crystal  symmetry  case  method  remark  result  lab value
SnWO5  I4mm  -  r2SCAN+D3(BJ)  doubtful  hole mass (harmonic mean over directions) 1.505 m_e  -
MgZnHf2O6  R3  -1.6% biaxial strain in the (0001) plane  GLLB-SC  doubtful  hole mass (harmonic mean over directions) 2.646 m_e  -
Li2BiVO6  R3  -  DFT-PBEsol  doubtful  hole mass (harmonic mean over directions) 1.672 m_e  -
HfZrS2Se2  Cm  +2.25% uniaxial strain along [001]  PBE+D3(BJ)  -  hole mass (harmonic mean over directions) 0.308 m_e; energy relative to the unstrained cell 4.140 meV/atom; uniaxial stress, positive in tension 2.606 GPa  -
Sn3SiO8  Immm  -  DFT (LDA)  -  hole mass (harmonic mean over directions) 1.394 m_e  -
Al4P3As  Amm2  -  DFT-PBE  -  hole mass (harmonic mean over directions) 0.305 m_e; shear modulus (Hill average) 45.21 GPa; Young's modulus (Hill average) 113.8 GPa  -
HgZn3Se2Te2  Pmm2  +1.5% uniaxial strain along [100]  DFT-PBEsol  -  hole mass (harmonic mean over directions) 0.096 m_e; energy relative to the unstrained cell 1.029 meV/atom; uniaxial stress, positive in tension 0.877 GPa  -
Cr2O3  R-3c  +1% biaxial strain in the (11-20) plane  DFT-PBEsol  doubtful  hole mass (harmonic mean over directions) 4.767 m_e  -
TiO2  P3_121  +1% uniaxial strain along [0001]  DFT (LDA)  doubtful  hole mass (harmonic mean over directions) 1.611 m_e  unstrained TiO2 (anatase, I41/amd): hole mass 0.8 m_e
BaPbTi2O6  Pmm2  -  DFT-PBEsol  doubtful  hole mass (harmonic mean over directions) 0.885 m_e  -
WMoSeTe2S  P3m1  +1.5% biaxial strain in the (0001) plane, other dimensions held  rev-vdW-DF2  -  hole mass (harmonic mean over directions) 0.994 m_e; energy relative to the unstrained cell 5.725 meV/atom; mean in-plane stress, positive in tension 2.820 GPa  -
SnZnO2  P4mm  -  DFT (LDA)  -  hole mass (harmonic mean over directions) 0.987 m_e  -